Calculated properties

LDA run on polar orthorhombic (Pca2_1) ZrO₂, Ta on 12.5% of cation sites, compensating cation vacancies on 3.12% of cation sites, no applied stress, Zr₂₇Ta₄O₆₄ quasirandom supercell (one configuration), homogeneous reversal via polar-spacer layer interchange (remark: not checked against measurements) finished: energy barrier to polarisation reversal, ΔEb = 39.7 meV per formula unit, energy of the switched state relative to the initial state, with the dopant sites unchanged = 4.9 meV per formula unit, c-axis spontaneous polarization, half the polarization change on switching = 56.6 μC/cm2
PBEsol run on polar orthorhombic (Pca21) ZrO₂ with Ba on 3.12% of the cation sites and compensating vacancies on 1.56% of the O sites, (111) film, equibiaxial strain +2%, one SQS realization (Zr₃₁BaO₆₃), lowest unconstrained path found for polarization switching in 32 f.u. (remark: not checked against measurements) finished: energy barrier to polarisation reversal, ΔEb = 28.5 meV per formula unit
PBEsol run on Ce-substituted Pca2₁ ZrO₂, 6.25% of cation sites, biaxially strained (-2%) (001) film, single Zr₃₀Ce₂O₆₄ SQS, coherent polarization reversal by exchange of the polar and nonpolar spacer layers (remark: not checked against measurements) finished: energy barrier to polarisation reversal, ΔEb = 29.9 meV per formula unit, energy of the switched state relative to the initial state, with the dopant sites unchanged = 0.0 meV per formula unit, c-axis spontaneous polarization, half the polarization change on switching = 57.3 μC/cm2
r²SCAN+rVV10 run on Ce-substituted Pca2₁ HfO₂, 6.25% of cation sites, (001) film, equibiaxial strain -2%, one SQS realization (Hf₃₀Ce₂O₆₄), lowest unconstrained path found for polarization switching in 32 f.u. (remark: not checked against measurements; the path passes a structure below both polar states) finished: energy barrier to polarisation reversal, ΔEb = 36.5 meV per formula unit